crystal, system, theory, remark, zinc 2p3/2 core-electron binding energy shift (ΔCEBE) from the same level in the substrate [eV]
clean wz-ZnO(10-10) surface, "surface Zn atom (bonded to 3 O, and to N of the adsorbate; 0.1 Å below the adsorbate-free surface's top heavy atom; one of 2 alike) beside the adsorbed product of the step Sn(NMe2)4 → Sn(NMe2)3* + NMe2*, at a coverage of 0.75/nm²", PBEsol ΔSCF on r2SCAN+rVV10 geometries, "its lab check passed, but had no case like this; the product may have lower forms", 0.51